Computed values

Within BEEF-vdW, the (11-20) surface of Rh3Cu [R-3m] (4.0 Å film) (remark: doubtful: it includes the strain energy of another functional's geometry) is found to have a surface energy of 2.14 J/m2.
The (0001) surface of Ag2Pt7 [P-31m] (film 20.7 angstroms in thickness) was studied in SCAN+rVV10 (remark: doubtful: it includes the strain energy of another functional's geometry), where its surface energy equals 1.70 J/m2.